DFT results

At the r2SCAN+rVV10 level, a Ta2O5(100)/hexagonal MoS2(0001) junction shows a work of separation of 0.386 J/m², a shortest distance across of 2.98 Å and an interface dipole of 0.100 eV.
According to r2SCAN+rVV10, a LaBO3(100)/LiB3O5(210) junction has a work of separation of 1.33 J/m², a shortest distance across of 1.46 Å and an interface dipole of -1.13 eV.
According to r2SCAN+rVV10 with HSE06 band edges, a TaRuSb(110)/BP(110) heterostructure has a valence offset (film less substrate) of -0.0720 eV and a conduction offset (film less substrate) of -0.775 eV.
According to r2SCAN+rVV10, a Pt(110)/LaRhO3(001) junction, lattice match 3 has a shortest distance across of 1.96 Å and an interface dipole of 0.800 eV.
According to r2SCAN+rVV10, an Al(110)/Nb3Si2(110) junction has a work of separation of 3.36 J/m², a shortest distance across of 2.48 Å and a contact potential of -0.416 eV.
At the r2SCAN+rVV10 with HSE06 band edges level, P-3m1 Cs2PtC2(10-10) on P63mc ZnO(11-20) shows a valence offset (film less substrate) of 2.85 eV and a conduction offset (film less substrate) of 1.84 eV.
According to r2SCAN+rVV10, Fd-3m LiGa(110) on I-42d ZnSnSb2(100), fit 2 has a shortest distance across of 2.56 Å and an interface dipole of -0.322 eV.
At the r2SCAN+rVV10 level, an Ag(111)/SrCO3(100) junction shows a shortest distance across of 2.60 Å and an interface dipole of 0.741 eV.
At the r2SCAN+rVV10 with HSE06 band edges level, an Ag(111)/Rb2S(111) Schottky contact (remark: this method failed a lab check: a barrier's change between two metals on one substrate) shows an electron barrier of 2.19 eV and a hole barrier of 0.767 eV.
At the r2SCAN+rVV10 level, monolayer HfSeS stacked on monolayer antimonene shows a binding energy of 12.6 meV/Å², a spacing of 3.50 Å and an interface dipole of 0.142 eV.
At the r2SCAN+rVV10 level, an Ag(111)/MgTe(10-10) junction (remark: this method failed a lab check: work of separation) shows a work of separation of 0.832 J/m².
At the r2SCAN+rVV10 level, a δ-NbN(100)/BaSiN2(010) junction (remark: this method failed a lab check: work of separation) shows a work of separation of 0.632 J/m².
According to r2SCAN+rVV10, a Ni3S2(10-11)/Mg3P2(100) junction (remark: this method failed a lab check: work of separation) has a work of separation of 1.14 J/m².
At the r2SCAN with HSE06 band edges level, NiGe on Si(001) shows an electron barrier of 0.560 eV and a hole barrier of 0.559 eV.
According to r2SCAN+rVV10 with HSE06 band edges, a BeS(110)/RuAs2(001) heterostructure, lattice match 3 has a valence offset (film less substrate) of -1.97 eV and a conduction offset (film less substrate) of 1.11 eV.
According to r2SCAN+rVV10, a Ta(110)/DyCl3(010) junction has a shortest distance across of 2.53 Å and an interface dipole of 1.10 eV.
According to r2SCAN+rVV10, a Ni3S2(10-11)/Cu(100) junction has a work of separation of 2.08 J/m², a shortest distance across of 2.28 Å and a contact potential of 0.0983 eV.
At the r2SCAN+rVV10 with HSE06 band edges level, a Hf(0001)/CdP2(100) Schottky contact (remark: this method failed a lab check: a barrier's change between two metals on one substrate) shows an electron barrier of 1.02 eV and a hole barrier of 1.10 eV.
According to r2SCAN+rVV10, F-43m YNiSb(110) on F-43m GaAs(110) has a work of separation of 1.35 J/m², a shortest distance across of 2.39 Å and an interface dipole of -0.988 eV.
According to r2SCAN+rVV10 with HSE06 band edges, Cu3Au(111) in contact with Ga2O3(100) (β-gallia structure) has an electron barrier of 0.782 eV.
At the r2SCAN level, AlGeTe3 [P-31m] shows a magnetic moment of 0.00 μB per atom.
At the r2SCAN level, a Rh3La gate on amorphous SiO2 (remark: a learned potential made the glass) shows an effective work function of 3.67 eV, a work function of the parted electrode of 2.46 eV and a unrelaxed work of separation of 1.70 J/m².
At the HSE06 + SOC level, the junction between InP0.3125As0.6875 and InP (substrate: InP(001)) shows an electron barrier from the first layer into the second of 0.324 eV, a hole barrier from the first layer into the second of 0.430 eV, a theoretical first layer's gap of 0.631 eV and a theoretical second layer's gap of 1.38 eV.
At the r2SCAN+rVV10 level, a Ta2B(101)/SrTa2O6(100) junction (remark: this method failed a lab check: work of separation) shows a work of separation of 2.19 J/m².
According to HSE06 + SOC, the junction between Ga0.8125Al0.1875N and Ga0.875In0.125N (substrate: Ga0.875In0.125N(0001)) (remark: this method failed a lab check: barrier for holes) has a hole barrier from the first layer into the second of -0.169 eV.
At the r2SCAN+rVV10 level, a Nb3Te(110)/K2S(110) junction shows a shortest distance across of 2.58 Å and an interface dipole of 1.97 eV.
At the r2SCAN+rVV10 with HSE06 band edges level, the Pb(100)/InSe monolayer contact (remark: this method failed a lab check: a barrier's change between two contacts, against spectra) shows an electron barrier of 0.153 eV and a hole barrier of 2.26 eV.
At the r2SCAN+rVV10 level, P63/mmc Ti2AlC(0001) on P63/mmc Ru(10-10), fit 3 shows a work of separation of 5.66 J/m², a shortest distance across of 2.50 Å and a contact potential of -0.218 eV.
At the r2SCAN+rVV10 with HSE06 band edges level, CoAl(110) in contact with YF3(111) (β-YF3 type) shows an electron barrier of 3.77 eV.
At the dielectric-dependent PBE0 level, amorphous CaTiO3/4H-SiC (remark: a learned potential made the glass) shows a theoretical insulator gap of 5.73 eV.
At the r2SCAN+rVV10 level, Ca2SF2 [#164] shows a shear modulus of 44 GPa and a Young's modulus of 111 GPa.
According to r2SCAN+rVV10, a BeS(110)/OsAs2(010) junction has a work of separation of 0.252 J/m², a shortest distance across of 2.21 Å and an interface dipole of 0.0830 eV.